First-principles data

compound & symmetry & system & theory & remark & axial ⁹¹Zr hyperfine coupling b (A∥ = a + 2b) [MHz] \\
\hline
monoclinic zirconia & - & Sb incorporated on the Zr sublattice, charge 0, spin 1/2, about C1 symmetry, nucleus: Zr with 7 O at 2.05 to 2.28 Å, 3.89 Å from the atom with the most spin & r²SCAN on HSE06 geometries & this charge is never the stable one; the isotropic part lacks core polarization; in a test radical the isotropic part was over 25% off the all-electron value & -1.34 \\
ordered Hf$_{0.5}$Zr$_{0.5}$O$_{2}$ & Pc & Al incorporated on the Hf sublattice, polar orthorhombic phase, Hf and Zr in alternate (001) planes, charge 0, spin 1/2, about C1 symmetry, nucleus: Zr with 7 O at 2.01 to 2.40 Å, 2.4 Å from the atom with the most spin & r²SCAN on HSE06 geometries & a lower, rearranged state exists; the isotropic part lacks core polarization; in a test radical the isotropic part was over 25% off the all-electron value & -0.38 \\